Compound & Symmetry & Method & Remark & Formation energy [eV/atom] \\
\hline
InGa3AsBi3 & R3m & DFT-LDA & doubtful: it includes the strain energy of another functional's geometry & 0.0 \\